DFT results

SevenNet-0 (machine-learned potential) run on manganese diantimonide (space group Pa-3, cubic) (remark: without LO-TO splitting) finished: ω_max(Γ) = 203 cm^-1
MACE-MPA-0 (machine-learned potential) run on MnRuNiAl (space group F-43m, cubic) (remark: without LO-TO splitting) finished: ω_max(Γ) = 312 cm^-1
MACE-MPA-0 (machine-learned potential) run on NiCu2Al (space group I-4m2, tetragonal) (remark: without LO-TO splitting) finished: ω_max(Γ) = 292 cm^-1
PET-MAD-S 1.6 (machine-learned potential) run on LaZrTe3 (space group C2/m) (remark: without LO-TO splitting) finished: ω_max(Γ) = 206 cm^-1
PET-MAD-S 1.6 (machine-learned potential) run on Cd2SPo (space group I-42d, tetragonal) (remark: without LO-TO splitting) finished: ω_max(Γ) = 255 cm^-1
PBEsol run on TaCu (space group P4/nmm) (remark: without LO-TO splitting) finished: ω_max(Γ) = 234 cm^-1
PBEsol run on Pd4Cu5 (space group I4/mmm, tetragonal) (remark: without LO-TO splitting) finished: ω_max(Γ) = 243 cm^-1
PET-OMat-S (machine-learned potential) run on Hf2Zr2VN5 (space group C2/m, monoclinic) (remark: without LO-TO splitting) finished: ω_max(Γ) = 581 cm^-1